Simulation summary

crystal  symmetry  theory  result  measured
In₂CrF₆  P-1  r2SCAN+U  largest spin moment within a sphere 3.07 μB  -
K2Mn3V2O8(CO3)  P63/m  r2SCAN+U  largest spin moment within a sphere 4.17 μB  -
CsCoScTe₃  Cmcm  r2SCAN+rVV10  largest spin moment within a sphere 2.20 μB  -
Cu₃Al₂(SeO₃)₆  P2₁/c  r2SCAN+U  largest spin moment within a sphere 0.72 μB; mean spin splitting in the top 1 eV of filled states 0.012 eV; mean spin splitting in the bottom 1 eV of empty states 0.003 eV; best other order less best altermagnet 0.0 meV per magnetic atom  -
PdAuF₄  C2/c  r²SCAN  largest spin moment within a sphere 0.83 μB  -
Bi2CuO4  I4/mmm  r2SCAN+U  largest spin moment within a sphere 0.57 μB  Bi2CuO4 (P4/ncc): ordered moment 0.63 μB (for Cu, very low temperature)
PuO(CO₃)  P6₃/mmc  r2SCAN+U  largest spin moment within a sphere 3.47 μB  -
K₂CuFeCl₆  Fm-3m  r2SCAN+U  largest spin moment within a sphere 3.90 μB  -
FeRh5Zn2  I4/mmm  r²SCAN  largest spin moment within a sphere 3.40 μB  -
FrGd₂CuS₄  Cmcm  r2SCAN+rVV10  largest spin moment within a sphere 6.96 μB; best other order less best altermagnet -3.5 meV per magnetic atom  -
AuCrGeSe3  Cmcm  r²SCAN  largest spin moment within a sphere 2.93 μB; best other order less best altermagnet -1.2 meV per magnetic atom  -
C₁₄H₁₀MnN₆O₄  Cc  r2SCAN+rVV10  largest spin moment within a sphere 4.22 μB; mean spin splitting in the top 1 eV of filled states 0.002 eV; mean spin splitting in the bottom 1 eV of empty states 0.014 eV; best other order less best altermagnet 0.0 meV per magnetic atom  -
FrNiGaF6  Imma  r2SCAN+U  largest spin moment within a sphere 1.75 μB; mean spin splitting in the top 1 eV of filled states 0.010 eV; mean spin splitting in the bottom 1 eV of empty states 0.031 eV; best other order less best altermagnet 0.3 meV per magnetic atom  -
MnFeAlB₂  Amm2  r²SCAN  largest spin moment within a sphere 1.78 μB  -
Na₂SrNpBr₈  P2/m  r2SCAN+U  largest spin moment within a sphere 2.99 μB  -
CuSeF₆  P-1  r2SCAN+U  largest spin moment within a sphere 0.80 μB  -
Ba₂MnAlS₅  Cmc2₁  r2SCAN+rVV10  largest spin moment within a sphere 3.67 μB; mean spin splitting in the top 1 eV of filled states 0.006 eV; mean spin splitting in the bottom 1 eV of empty states 0.001 eV; best other order less best altermagnet 0.7 meV per magnetic atom  -
La7AgBr12  R-3  r2SCAN+rVV10  largest spin moment within a sphere 0.46 μB  -
TaV₂MoO₆  R3  r2SCAN+U  largest spin moment within a sphere 2.11 μB  -
CaFe₂Al₃  Cmcm  r²SCAN  largest spin moment within a sphere 2.31 μB; best other order less best altermagnet -379 meV per magnetic atom  -
LaFeAs2  Pmma  r²SCAN  largest spin moment within a sphere 2.96 μB  -
ScCoP  P-62m  r²SCAN  largest spin moment within a sphere 1.12 μB  -
Ba2YCu3O7  Pmmm  r²SCAN  largest spin moment within a sphere 0.40 μB  -
ZrTiCr₂Fe₂  Cm  r²SCAN  largest spin moment within a sphere 2.38 μB  -